DFT results

Ca2Ag3Ga4Al intermetallic in P-4m2, neutral oxygen at an interstitial site, 30 atoms per supercell by BEEF-vdW => density of states within about 0.4 eV of the Fermi energy 0.416 states/eV per atom
Sn4Se5 (tin selenide) in I4/m by HSE06 => density of states within about 0.4 eV of the Fermi energy 0.379 states/eV per atom
SrMgNiGa in R3m, neutral Ni-on-Mg antisite, 32-atom cell, from the pure elements by WC (remark: doubtful: it includes the strain energy of another functional's geometry) => defect formation energy 0.40 eV
SnGe4Si in I-4m2 by r2SCAN => calculated band gap Eg 0.18 eV
RhPCl2, tellurium substituting for phosphorus in a sheet, 1/9 substitution by LDA (remark: doubtful: it includes the strain energy of another functional's geometry) => ΔE_sub 1.80 eV
W2ReMoSn2 intermetallic in Cmcm by PBEsol => E_f 0.04 eV atom⁻¹
Mg2MnCl6 (magnesium manganese chloride), atomically thin sheet by r²SCAN+rVV10 => CBM depth below vacuum 3.76 eV
Ti3Nb2Ru5 intermetallic in P2/m, (110) surface plane, 8.4 Å thin film by r2SCAN => vacuum work function 3.72 eV